DFT results

ordered AcLuTe1.5S1.5 (Cm) by PET-MAD-S 1.6 (machine-learned potential) => enthalpy of formation -2.05 eV atom⁻¹